DFT results

Calculations on Mg2MnO6W (space group P-1) with r2SCAN yield a calculated bandgap energy of 1.62 eV. With HSE06, we obtain for STe4Zn5 (space group Imm2) a calculated bandgap energy of 1.87 eV. With r2SCAN, we obtain for LiMnO4V (space group Cmcm) a maximum magnetic moment on an individual atom of 4.07 μ_B, a magnetisation μ_0M of 0.00 T and an energetic preference for ferromagnetism over the lowest-lying alternative ordering of -18 meV per magnetic atom. With HSE06, we obtain for C3N6Y2 (space group R-3c) a calculated bandgap energy of 5.22 eV. Calculations on Sc5SnTe5 (space group C2/m) with r2SCAN+rVV10 yield a magnetization M of 0.00 μ_B/atom. Calculations on the (10-10) surface of Ba3Ir(CN)3 (space group P63/m) with r2SCAN yield a surface energy γ of 0.48 J/m^2. With DD-r2SCANH with spin-orbit coupling, we obtain for ScNbO4 (space group C2/c) a DD-r2SCANH minimum direct gap minus fundamental gap of 0.15 eV. With r2SCAN, we obtain for BaO6SiTe (space group P312) a V/N of 14.0 A^3/atom. Calculations on In3Te4 (space group R-3m) with r2SCAN+rVV10 yield a resistivity–MFP product of 40.4 10⁻¹⁶ Ω m², a ρλ along the best axis of 30.1 10⁻¹⁶ Ω m², a ρλ along the worst axis of 130.6 10⁻¹⁶ Ω m² and a spin polarization P of the electric current (P < 0 for minority spin) of 0.00 %. With r2SCAN, we obtain for the (21-30) surface of NdNi4Ga6 (space group P-6m2) (no spin) a surface energy γ of 1.42 J/m^2. Calculations on SiTe (space group Cmc2_1) with r2SCAN+rVV10 yield a compression modulus of 28 GPa. With r2SCAN+rVV10, we obtain for Cs2F5Ho (space group Pnma) a V/N of 19.5 A^3/atom. With r2SCAN, we obtain for Bi2MgO6Ti (space group R3) a modulus of rigidity (G) of 44 GPa and an E-modulus of 115 GPa. Calculations on a (11-20)-oriented surface of 2H delafossite AgInO2 with r2SCAN yield a surface energy γ of 1.03 J/m^2. With r2SCAN+rVV10, we obtain for N4O3Si3Y2 (space group P-42_1m) a compression modulus of 174 GPa. With r2SCAN, we obtain for a (1 0 0)-oriented surface of Ir4Ni5 (space group I4/mmm) a vacuum work function of 4.64 eV.